DFT results

## ordered Ba0.5Ca0.5Mg2Bi2 (space group P-3m1)
r2SCAN meta-GGA results
bulk modulus B0: 37 GPa